Simulation summary

Q: What does mBEEF give for an Au substitutional on Cu (4-fold site) in calcium magnesium copper arsenide Ca2MgCu3As4 (P-4m2) (1 in 12)?
A: The DOS near EF (about ±0.4 eV) is 0.133 states/eV per atom.

Q: What does PBE0 give for Bi substituting for Mo (site 1 of 2) in WMoS3Se (Imm2) (1 in 4) (remark: doubtful)?
A: The cell spin magnetic moment is 0.500 Bohr magnetons and the maximum spin magnetic moment on a single atom is 0.360 Bohr magnetons.

Task: estimate the PBEsol result for a slab cut parallel to the (001) plane of scandium aluminum nitride ScAlN2 (about 8 Å thick ({100} on the underlying cubic axes), with In for the outermost Sc).
Answer: computed band-gap energy 0.77 eV

Q: What does r2SCAN give for a Pt substitutional on Zn (site 1 of 3) in 6H-zinc(II) sulfide (4.17% Pt)?
A: The lattice constant a is 3.817 Å, the unit cell dimension c is 18.65 Å, the ⟨d⟩ from the doped site to its 4 NNs is 2.372 Å and the lattice volume change on a per-atom basis is 0.186 %.